Calculated properties

According to ωB97M-V with measured sublimation enthalpies, the reaction 1/2 [Cu(iPr-amd)]2(g) + 7/6 AlI3(g) → Cu(s) + 7/6 AlI(g) + CH3CH(CH3)NCHCH3(g) + 2/3 CH2CCH2(g) + HCN(g) + 7/3 HI(g) (iPr-amd: N,N'-diisopropylacetamidinate) (remark: this method missed its lab check) has an enthalpy of reaction at 298 K of 6.87 eV.
At the ωB97M(2) with measured sublimation enthalpies level, the reaction Ru(PhEt)(chd)(g) + 35/6 O3(g) → Ru(s) + C6H6(g) + 8 CO2(g) + 9/2 H2(g) + 3/2 H2O(g) (PhEt: ethylbenzene, chd: 1,3-cyclohexadiene) (remark: the same calculation in ωB97M-V missed its lab check) shows an enthalpy of reaction at 298 K of -47.21 eV.
At the ωB97M-V with measured sublimation enthalpies level, the reaction of MoOCl$_4$(g) with 4 Al(CH$_3$)$_3$(g) to give Mo(s), 4 Al(CH$_3$)$_2$Cl(g), CO(g) and 3 CH$_4$(g) (remark: this method missed its lab check) shows an enthalpy of reaction at 298 K of -6.21 eV.
At the ωB97M(2) with measured sublimation enthalpies level, tungsten deposition via WCl$_6$(g) + 3 H$_2$(g) → W(s) + 6 HCl(g) (remark: the same calculation in ωB97M-V missed its lab check) shows an enthalpy of reaction at 298 K of 0.25 eV.
According to ωB97M-V with measured sublimation enthalpies, the reaction Co(CH2CHCH2)(CO)3(g) + 1/2 H2(g) → Co(s) + CH3CHCH2(g) + 3 CO(g) (remark: this method missed its lab check) has an enthalpy of reaction at 298 K of -0.45 eV.
According to ωB97M(2) with measured sublimation enthalpies and rev-vdW-DF2's formation energy of the solid, the reaction Cu(acac)2(g) + 4 Al(C2H5)3(g) → CuAl2(s) + 2 Al(C2H5)2(acac)(g) + 8 C2H4(g) + 4 H2(g) (acac: acetylacetonate) (remark: the same calculation in ωB97M-V missed its lab check) has an enthalpy of reaction at 298 K of 0.89 eV.
According to ωB97M-V with measured sublimation enthalpies and rev-vdW-DF2's formation energy of the solid, the reaction Co(iPr-amd)2(g) + Si2H6(g) → CoSi2(s) + 2 CH3CH(CH3)NCCH2(g) + 2 CH3CN(g) + C2H4(g) + 6 H2(g) (iPr-amd: N,N'-diisopropylacetamidinate) (remark: this method missed its lab check) has an enthalpy of reaction at 298 K of 4.08 eV.
At the ωB97M(2) with measured sublimation enthalpies level, the reaction Ir(CH2CHCH2)(CO)3(g) + 19/4 O2(g) → Ir(s) + 6 CO2(g) + 2 H2(g) + 1/2 H2O(g) (remark: the same calculation in ωB97M-V missed its lab check) shows an enthalpy of reaction at 298 K of -20.75 eV.
According to CCSD(T) with measured sublimation enthalpies, the reaction Rh(MeCp)(chd)(g) + 33/2 O3(g) → Rh(s) + C6H6(g) + 6 CO2(g) + 33/2 O2(g) + 9/2 H2O(g) (chd: 1,3-cyclohexadiene) has an enthalpy of reaction at 298 K of -62.54 eV.
At the ωB97M-V with measured sublimation enthalpies and rev-vdW-DF2's formation energy of the solid level, the reaction NiCp2(g) + SiCl4(g) + 3 H2(g) → NiSi(s) + 2 CpH(g) + 4 HCl(g) (remark: this method missed its lab check) shows an enthalpy of reaction at 298 K of 1.26 eV.
At the CCSD(T) with measured sublimation enthalpies and rev-vdW-DF2's formation energy of the solid level, the reaction 1/2 [ScCl3]2(g) + 5/4 SiH3Cl(g) → ScSi(s) + 1/4 SiHCl3(g) + 7/2 HCl(g) shows an enthalpy of reaction at 298 K of 3.72 eV.
At the CCSD(T) with measured sublimation enthalpies and rev-vdW-DF2's formation energy of the solid level, the reaction Sc(N(CH3)2)3(g) + 3/2 [AlCl3]2(g) + 3 H2(g) → Al3Sc(s) + 3 HCN(g) + 3 CH4(g) + 9 HCl(g) shows an enthalpy of reaction at 298 K of 12.93 eV.
At the ωB97M(2) with measured sublimation enthalpies and rev-vdW-DF2's formation energy of the solid level, Ni(CO)$_4$(g) + Al(CH$_3$)$_3$(g) → NiAl(s) + 4 CO(g) + 3 CH$_3$(g) (remark: the same calculation in ωB97M-V missed its lab check) shows an enthalpy of reaction at 298 K of 7.99 eV.
According to ωB97M-V with measured sublimation enthalpies, the gas–solid reaction PtF$_6$(g) + 3/2 Si$_2$H$_6$(g) → Pt(s) + 3 SiF$_2$(g) + 9/2 H$_2$(g), written per PtF$_6$ molecule (remark: this method missed its lab check) has an enthalpy of reaction at 298 K of -15.15 eV.
According to CCSD(T) with measured sublimation enthalpies and rev-vdW-DF2's formation energy of the solid, the reaction TaI5(g) + 3/2 [AlI3]2(g) + 7 H2(g) → Al3Ta(s) + 14 HI(g) has an enthalpy of reaction at 298 K of 11.86 eV.
At the CCSD(T) with measured sublimation enthalpies and rev-vdW-DF2's formation energy of the solid level, the reaction 9 Cu(hfac)(vtms)(g) + 67 [Al(CH3)2Cl]2(g) + 117/2 H2(g) → Cu9Al4(s) + 63 AlH(CH3)2(g) + 67 Al(CH3)Cl2(g) + 9 vtms(g) + 18 C2H2(g) + 18 CO(g) + 66 CH3(g) + 54 HF(g) (hfac: hexafluoroacetylacetonate, vtms: vinyltrimethylsilane, SiC5H12) shows an enthalpy of reaction at 298 K of 259.07 eV.